{"compound": "one Ar atom on free-standing monolayer 1H-MoS2 with a vacancy of one Mo and three of its S neighbours (cut from the upper face)", "system": "at the transition state for passing through", "method": "RPBE-D3(0) on r²SCAN+rVV10 geometries", "remark": "the defect has reconstructed, with an atom moved to another site", "largest antiparallel atomic moment, magnitude in the PAW sphere [μB]": 0.33, "max. local moment magnitude (PAW sphere) [μB]": 0.33}
{"compound": "one HF molecule on free-standing graphene with a hexavacancy formed by removing one six-membered ring", "system": "in its physisorption well", "method": "HSE06-D3(BJ) on r²SCAN+rVV10 geometries", "remark": "the molecule can also react with the sheet", "largest antiparallel atomic moment, magnitude in the PAW sphere [μB]": 0.58, "max. local moment magnitude (PAW sphere) [μB]": 0.58}
{"compound": "one N atom on free-standing graphene with a six-atom hole (one ring)", "system": "where it lands", "method": "rev-vdW-DF2 on r²SCAN+rVV10 geometries", "largest antiparallel atomic moment, magnitude in the PAW sphere [μB]": 0.52, "max. local moment magnitude (PAW sphere) [μB]": 0.52}